Calculated properties

H-terminated Si(100)-(2×1), one H per dimer atom, etch step (*Ge)2(*GeH)SiH + HCl(g) → (*Ge)(*GeH)SiHCl + *GeH (HCl breaking the Si-Ge back bond; Ge in place of three of the site's Si neighbours), simulation cell with a 1.18 nm² cross-section parallel to the surface by transition-state theory on RPBE//r2SCAN+rVV10 (remark: r2SCAN+rVV10 missed its lab check on barriers; a lower path may exist; other bonds change too) → base-10 logarithm of the forward rate per unoccupied site in s⁻¹, from the gas at 1 Torr, 25 °C -25.8, base-10 logarithm of the forward rate per unoccupied site in s⁻¹, from the gas at 1 Torr, 250 °C -13.5, base-10 logarithm of the forward rate per unoccupied site in s⁻¹, from the gas at 1 Torr, 600 °C -6.9
α-cristobalite SiO2(101) with 4.9 single Si-OH groups per nm², reaction O-SiH2(NHtBu)* + NH3 → O-SiH2(NH2)* + tBuNH2 (co-reactant's ligand exchange; following O-H* + SiH2(NHtBu)2 → O-SiH2(NHtBu)* + tBuNH2; the grafted Si is bonded to one O of the surface), cell cross-section 1.63 nm² parallel to the surface by transition-state theory on RPBE//r2SCAN+rVV10 (remark: r2SCAN+rVV10 missed its lab check on barriers; a higher saddle may lie on the way; a lower path may exist; the products lie above the transition state) → log10 of the rate in s⁻¹ per unoccupied site for gas-phase reactant at 1 Torr crossing the barrier at 100 °C -11.4, log10 of the rate in s⁻¹ per unoccupied site for gas-phase reactant at 1 Torr crossing the barrier at 200 °C -8.8, log10 of the rate in s⁻¹ per unoccupied site for gas-phase reactant at 1 Torr crossing the barrier at 300 °C -7.1, log10 of the rate in s⁻¹ per unoccupied site for gas-phase reactant at 1 Torr crossing the barrier at 400 °C -5.8, log10 k (s⁻¹) for barrier crossing from the adsorbed state, 100 °C -4.4, log10 k (s⁻¹) for barrier crossing from the adsorbed state, 200 °C -1.1